Q: What does transition-state theory on r2SCAN+rVV10 give for the reaction MoO2Br2 → MoO2Br* + Br* on bare tungsten(110) (at a gas pressure of 10 Pa, in a 1.13 nm² simulation cell) (remark: this method missed its lab check on sticking probabilities; a higher saddle may lie on the way; a lower, reacted state exists; the saddle may be that of another motion)?
A: The Arrhenius activation energy of the reaction from the adsorbed state (250 °C) is 0.07 eV, the log10 of the prefactor of the reaction from the adsorbed state in s⁻¹ (250 °C) is 12.2, the log10 of the rate constant of the reaction from the adsorbed state in s⁻¹ (250 °C) is 11.5, the log10 of the reverse rate constant in s⁻¹ (250 °C) is 10.7 and the log10 of the forward rate per site in s⁻¹, ignoring the reverse reaction (250 °C) is 4.1.

Task: estimate the ωB97M-V//r2SCAN+rVV10 result for the reaction O-[C3H9Si]* + InCp → O-In* + [C3H9Si]C5H5 (InCp = (cyclopentadienyl)indium) at a full inhibitor layer of (dimethylamino)trimethylsilane (bound by SiMe3(NMe2) + H* → SiC3H9* + C2H7N; 2.5 per nm²) on amorphous HfO2 with 6.7×10¹⁴ OH/cm² (slab cell with a surface area of 1.19 nm²) (remark: not checked against measurements; one patch of a glass that a learned potential made).
Answer: reaction energy (from the separated reactants to the adsorbed products) 0.39 eV and reaction energy (from the separated reactants to the separated products) 0.77 eV

Q: What does transition-state theory on r2SCAN+rVV10 give for the reaction [C4H9S]* + Cu(hfac)2 → hfac* + [C4H9S]Cu(hfac)* (Cu(hfac)2 = bis(hexafluoroacetylacetonato)copper) at a full inhibitor layer of butanethiol (bound by BuSH → C4H9S* + ½ H2; 6.1 per nm²) on bare copper(111) (at a gas pressure of 10 Pa, in a 1.48 nm² simulation cell) (remark: not checked against measurements; a higher saddle may lie on the way; a product has no bond to the surface, and might desorb; a surface atom is drawn up, over an unknown barrier; an inhibitor lifts off the surface, over an unknown barrier; from a constrained structure, not a true saddle; includes a rearrangement of the surface; the top may be a constrained point on the way into the layer; with estimated vibrations)?
A: The log10 of the reverse rate constant in s⁻¹ (250 °C) is 1.8.

Task: estimate the transition-state theory on rev-vdW-DF2//r2SCAN+rVV10 result for the reaction Mo(cht)(CO)3 → Mo(cht)(CO)2* + CO* (and then CO leaves to the gas; Mo(cht)(CO)3 = tricarbonyl(cycloheptatriene)molybdenum) at a full inhibitor layer of ethanol (bound by EtOH → C2H5O* + ½ H2; 6.7 per nm²) on bare (100) face of TiN (at a gas pressure of 10 Pa, in a 1.78 nm² simulation cell) (remark: not checked against measurements; a higher saddle may lie on the way; from a constrained structure, not a true saddle; with estimated vibrations).
Answer: log10 of the reverse rate constant in s⁻¹ (250 °C) 6.0 and log10 of the reaction probability per collision (250 °C) -27.4

Task: estimate the r2SCAN+rVV10 result for the reaction O-H* + Ir(MeCp)(chd) → O-Ir(chd)* + MeCpH (Ir(MeCp)(chd) = (1,3-cyclohexadiene)(methylcyclopentadienyl)iridium) on amorphous SiO2 with 4.1×10¹⁴ OH/cm² (slab cell with a surface area of 1.45 nm²) (remark: this method missed its lab check on barriers; a lower path may exist; one patch of a glass that a learned potential made; the slab has a lower form).
Answer: activation barrier (from the adsorbed state) 1.87 eV and transition-state energy (relative to the separated reactants) 0.73 eV

Q: What does transition-state theory on rev-vdW-DF2//r2SCAN+rVV10 give for the reaction [C4H9Si]H* + Hf(NMe2)4 → [C4H9Si]Hf(NMe2)3* + HNMe2 (Hf(NMe2)4 = tetrakis(dimethylamido)hafnium) at a full inhibitor layer of butylsilane (bound by SiH3(nBu) → SiC4H10* + H2; 6.3 per nm²), less one molecule per cell, on bare Ru(0001) (1.57 nm² cell, gas at 10 Pa) (remark: not checked against measurements; from a constrained structure, not a true saddle; the reference layer relaxed to a lower form; with estimated vibrations)?
A: The log10 of the rate constant of the reaction from the adsorbed state in s⁻¹ (250 °C) is -69.5.